| crystal | symmetry | case | theory | result |
|---|---|---|---|---|
| Hf$_{2}$ON$_{2}$ | #1 | - | r2SCAN | electron occupation of the 5d subshell per hafnium atom 1.9; normalized first moment of the occupied Hf 5d projected density of states about the VBM -3.43 eV; electron occupation of the 2p subshell per oxygen atom 5.0; normalized first moment of the occupied O 2p projected density of states about the VBM -4.27 eV; electron occupation of the 2p subshell per nitrogen atom 4.2; normalized first moment of the occupied N 2p projected density of states about the VBM -2.26 eV |
| SnSc$_{2}$O | #62 | - | r2SCAN | electron occupation of the 3d subshell per scandium atom 1.6; barycentre of the filled part of the Sc 3d band referenced to the Fermi energy -3.18 eV; electron occupation of the 5s subshell per tin atom 1.5; barycentre of the filled part of the Sn 5s band referenced to the Fermi energy -7.65 eV; electron occupation of the 5p subshell per tin atom 3.3; barycentre of the filled part of the Sn 5p band referenced to the Fermi energy -2.32 eV |
| In$_{5}$Pt$_{3}$Y$_{2}$ | #36 | - | r2SCAN | ⟨q$_{Bader}$⟩(Y) 1.73 e; ⟨q$_{Bader}$⟩(Pt) -1.64 e; ⟨q$_{Bader}$⟩(In) 0.29 e |
| HgNa$_{2}$F$_{6}$ | #58 | - | HSE06 | calculated direct gap E$_{g}$^dir 3.28 eV; calculated band gap including spin-orbit coupling 2.56 eV |
| Ag5Ge | Cmmm | - | r2SCAN | ρλ product along the least favorable axis 12.3 ×10⁻¹⁶ Ω m² |
| CoV$_{2}$B$_{2}$ | #127 | - | r2SCAN | mean imaginary part of the interband dielectric function from 800 to 2500 nm 34 |
| Sn$_{3}$PtIr$_{2}$Y$_{3}$ | #189 | Ir-193 Mossbauer data | r2SCAN | Ir IS vs. Ir metal 0.69 mm/s |
| SnSi(PO4)2 | C2/m | - | r2SCAN shifted to the HSE06 gap | refractive index along the a axis at 589 nm 1.82; n (E ∥ b, λ = 589 nm) 1.83; RI at 589 nm (along c) 1.86 |